DFT (PBE) run on ordered Cs₀.₅Na₀.₅F (P4/mmm, tetragonal) (remark: doubtful) finished: hole effective mass (harmonic mean over directions) = 1.564 m_0
PET-OMAD-S (machine-learned potential) run on ordered Cd₀.₅Hg₀.₅Te (P3m1, trigonal) finished: atomic volume = 34 Å3/atom
DFT (PBE) run on NbWTi₂O₈ (Imm2, orthorhombic), under uniaxial strain of -1% in the [010] direction finished: longest Ti bond length in the first coordination shell = 2.046 angstrom, average strain perpendicular to the loading direction = 0.194 %
GW (G0W0@PBE) run on MgZn₃S₂Se₂ (P3m1, trigonal), under 8 GPa finished: computed min. direct gap = 3.364 eV